DFT results

When a rhenium substitutional on molybdenum (Re_{Mo}) in MoNi5 (space group F-43m) (1-in-4 replacement) is calculated with r²SCAN, the density of electronic states g(E) within roughly 0.4 eV on either side of the Fermi level is 1.027 states/eV per atom.
When ScTaC2 (space group Pmmn) is calculated with WC, the density of electronic states g(E) within roughly 0.4 eV on either side of the Fermi level is 0.165 states/eV per atom.
When a neutral hydrogen interstitial defect (H_{i}) in CrAl (space group P4/nmm) (32-atom simulation cell) is calculated with rVV10, the density of electronic states g(E) within roughly 0.4 eV on either side of the Fermi level is 0.542 states/eV per atom.
We ran mBEEF on a neutral barium vacancy (V_{Ba}) (13-fold site) in Ba2SrMg (space group P4mm) (32-atom simulation cell) and found that its density of electronic states g(E) within roughly 0.4 eV on either side of the Fermi level is 1.298 states/eV per atom.
We ran HSE on a neutral zinc-on-platinum antisite (Zn_{Pt}) in PtAu2Zn (space group P4/mmm) (32-atom simulation cell) and found that its density of electronic states g(E) within roughly 0.4 eV on either side of the Fermi level is 0.186 states/eV per atom.
We ran TASK on Hf4AuGeN2 (space group P-6m2) and found that its density of electronic states g(E) within roughly 0.4 eV on either side of the Fermi level is 0.343 states/eV per atom.
When Ba2Au3Zn4Sn (space group P-4m2) is calculated with GGA-PBEsol (remark: doubtful: it relaxed to a cell whose proportions differ from the given one's by over 8%), the density of electronic states g(E) within roughly 0.4 eV on either side of the Fermi level is 0.499 states/eV per atom.
We ran r2SCAN+rVV10 on a neutral nitrogen interstitial defect (N_{i}) in Zr5Si2As (space group Fmmm) (32-atom simulation cell) and found that its density of electronic states g(E) within roughly 0.4 eV on either side of the Fermi level is 0.660 states/eV per atom.
We ran r²SCAN on a titanium substitutional on scandium (Ti_{Sc}) (next to 4 Pt and 4 Rh) in Sc3Rh2Pt (space group P4/mmm) (Ti doping level: 8.33%) and found that its density of electronic states g(E) within roughly 0.4 eV on either side of the Fermi level is 0.544 states/eV per atom.
We ran HSE on ScIrO4 (space group P21/c) and found that its density of electronic states g(E) within roughly 0.4 eV on either side of the Fermi level is 0.302 states/eV per atom.
We ran r2SCAN+D3(BJ)+SOC on a neutral H interstitial in A15 W3Si (space group Pm-3n) (32-atom cell) and found that its density of electronic states g(E) within roughly 0.4 eV on either side of the Fermi level is 0.404 states/eV per atom.
When a gallium substitutional on gold (Ga_{Au}) (site 3 of 3) in Au5Ag (space group P-6m2) (Ga doping level: 5%) is calculated with WC (remark: doubtful: the k-mesh, or the interpolation on it, may be too coarse), the density of electronic states g(E) within roughly 0.4 eV on either side of the Fermi level is 0.314 states/eV per atom.
We ran GGA-PBEsol on Pt3AuSb8 (space group R-3) and found that its density of electronic states g(E) within roughly 0.4 eV on either side of the Fermi level is 0.308 states/eV per atom, its modulus of rigidity (Hill average) is 51.66 GPa, its Hill Young's modulus EH is 134.0 GPa, its stiffness matrix element C11 is 173.3 GPa, its stiffness matrix element C12 is 71.92 GPa and its stiffness matrix element C13 is 82.79 GPa.
When Ni2Au3CuSn6 (space group P-31m) is calculated with GGA-PBEsol, the density of electronic states g(E) within roughly 0.4 eV on either side of the Fermi level is 0.409 states/eV per atom.
When TaS4 (space group C2/c) is calculated with rVV10, the density of electronic states g(E) within roughly 0.4 eV on either side of the Fermi level is 0.118 states/eV per atom.
We ran OFR2 on a neutral platinum vacancy (V_{Pt}) (12-fold site) in Pt4Si (space group P4/nmm) (40-atom simulation cell) and found that its density of electronic states g(E) within roughly 0.4 eV on either side of the Fermi level is 0.663 states/eV per atom.